DFT results

crystal & symmetry & functional & formation energy [eV/atom] \\
\hline
Nb2Mn3Fe & P63/mmc, No. 194 & r²SCAN & -0.03 \\
LiBiO3 & Pccn & r²SCANh & -1.31 \\
Rb3Mn2Br7 & P63, No. 173 & r²SCAN+U+rVV10 & -1.63 \\
SbTe4SI3 & P21/m & r²SCAN+D4 & -0.16 \\
CaBi2 & Cmcm, No. 63 & r²SCAN & -0.62 \\
NiCoTa2Te2 & R3m, No. 160 & r²SCAN+rVV10 & -0.24 \\
Pb3O2(SeO3) & Cmc21, No. 36 & GGA-PBE & -1.04 \\
LaBeCl5 & C2/c, No. 15 & r²SCAN+rVV10 & -2.30 \\
Ba3Mn9Sb2As6 & I4mm & r²SCAN+rVV10 & -0.76 \\
Ca3Lu2Hf3O12 & P1 & r²SCAN & -3.67 \\
CsFeO2 & R-3c, No. 167 & r²SCAN+U & -1.78 \\
perovskite SrVO3 & - & r²SCAN+U & -2.94 \\